Task: estimate the DFT-PBEsol result for Mg3Cd2Zn3Se8 [Cmm2].
Answer: direction-averaged hole mass mh (harmonic mean) 0.320 m₀

Q: What does DFT (LDA) give for ScAlO3 [R3c]?
A: The direction-averaged hole mass mh (harmonic mean) is 1.102 m₀.

Q: What does DFT (r2SCAN) give for Mo₃WTe₈ [Imm2, no. 44] (at 1.5 GPa)?
A: The direction-averaged hole mass mh (harmonic mean) is 1.300 m₀.

Q: What does DFT-PBE give for Al₃In₂Sc₃N₈ [Cm, no. 8] (+1.5% biaxial strain in the (010) plane)?
A: The direction-averaged hole mass mh (harmonic mean) is 0.509 m₀, the elastic strain energy is 4.161 meV per atom and the mean biaxial stress (tension positive) is 4.058 GPa.

Q: What does DFT (r2SCAN) give for nitratine (NaNO₃) (remark: doubtful)?
A: The direction-averaged hole mass mh (harmonic mean) is 6.780 m₀.

Task: estimate the DFT-PBEsol result for monoclinic ZrO₂ (+1.6% biaxial strain in the (010) plane) (remark: doubtful).
Answer: direction-averaged hole mass mh (harmonic mean) 2.607 m₀

Task: estimate the DFT-PBE result for GeSi2N4 [P21/m] (+1.6% biaxial strain in the (001) plane, other dimensions held).
Answer: direction-averaged hole mass mh (harmonic mean) 1.141 m₀ and mean biaxial stress (tension positive) 7.543 GPa

Task: estimate the DFT-PBEsol result for HgB2TiO6 [R-3].
Answer: direction-averaged hole mass mh (harmonic mean) 0.956 m₀